Calculations on Li_i at the 30° C-core Shockley partial in the basal plane of carborundum (SiC) in P63mc (4H polytype, Burgers vector 1/3⟨1-100⟩, line along ⟨11-20⟩, glide plane (0001), core structure: glide set, with its core atoms paired along the line, one defect per 12.3 Å of line) with r²SCAN (remark: this method missed its lab check in Si) yield a binding energy to the dislocation in charge state +1 (positive = attractive) of 0.54 eV. With r²SCAN, we obtain for Si-site Nb impurity at the 90-degree Shockley partial dislocation in elemental silicon (Si) in Fd-3m (Burgers vector 1/6⟨112⟩, line along ⟨110⟩, glide plane (111), core structure: glide set, with the single-period reconstruction, one defect per 15.4 Å of line) (remark: this method missed its lab check) a segregation energy to the dislocation with EF at VBM + 0.08 eV, sign chosen so that positive means attraction of 1.79 eV and a segregation energy to the dislocation with EF at VBM + 0.59 eV, sign chosen so that positive means attraction of 1.85 eV.